Simulation summary

Task: estimate the DFT-r2SCAN result for the (210) surface of Mg2IrAl [F-43m] (remark: perhaps lowered by a distortion).
Answer: specific surface energy 1.09 J/m2

Task: estimate the DFT-r2SCAN result for CaRhAl4Si2 [P4/mmm].
Answer: heat of formation -0.57 eV per atom

Task: estimate the G0W0@r2SCAN result for Zr2AsSe [R3m].
Answer: hot-electron lifetime at 2 eV (G0W0) 4.0 fs, G0W0 electron inelastic scattering length at 2 eV 1.3 nm, G0W0 electron inelastic scattering length at 5 eV 0.6 nm, G0W0 quasiparticle lifetime of holes 2 eV below the Fermi level 3.9 fs and G0W0 hole inelastic mean free path at 2 eV 1.9 nm

Task: estimate the DFT-r2SCAN result for β-Sn [I41/amd].
Answer: heat of formation 0.13 eV per atom
Measurements on Sn (gray, Fd-3m) find a formation enthalpy of -0.5 kcal/mol, or -0.0217 eV/atom (298 K).

Q: What does r2SCAN+rVV10 give for La2MgGeO6 [R-3]?
A: The lattice thermal conductivity along the a axis at 300 K from the Boltzmann transport equation with r2SCAN is 3.04 W/mK, the phonon thermal conductivity along b at 300 K from r²SCAN Boltzmann transport calculations is 3.04 W/mK, the phonon thermal conductivity along the c axis at 300 K from r2SCAN Boltzmann transport calculations is 4.10 W/mK, the phonon mean free path at 50% cumulative lattice thermal conductivity at 300 K (BTE, r2SCAN) is 7.8 nm, the directionally averaged lattice thermal conductivity κl at 300 K for a monoisotopic composition (Peierls–Boltzmann equation, r2SCAN) is 3.42 W/mK and the 4ph scattering rate Γ_4ph normalised by the total rate for heat-carrying modes at 300 K (BTE with r2SCAN force constants) is 14.9 %.

Q: What does r2SCAN+rVV10, harmonic give for SrLa4Zn5 [P4/mmm]?
A: The lowest r2SCAN vibrational frequency among modes that double the unit cell (negative for an imaginary mode) is -15 cm⁻¹, the highest q = 0 phonon frequency from the analytic part of the r2SCAN dynamical matrix is 131 cm⁻¹, the lowest Γ-point optical phonon frequency (r2SCAN, negative if imaginary) is 37 cm⁻¹, the highest phonon frequency calculated with r2SCAN is 133 cm⁻¹ and the max. imag. phonon freq. (r2SCAN, listed as negative, 0 if none) is -15 cm⁻¹.

Q: What does DFT-HSE06 give for Ca2MgWO6 [P21/c]?
A: The calculated minimum direct energy gap is 5.05 eV, the calculated band gap with SOC is 4.88 eV, the theoretical density is 5.52 g/cc and the signed distance to the hull of all other phases (positive above) is -7 meV atom⁻¹.

Q: What does Ziman's formula (on r2SCAN's electron-phonon coupling, with PBEsol's spin-orbit correction) give for Th2Cu2Sn [P4/mbm] (spin-orbit: if heavy)?
A: The phonon-limited TCR at 300 K (r2SCAN, including any SOC correction) is 0.343 % per K.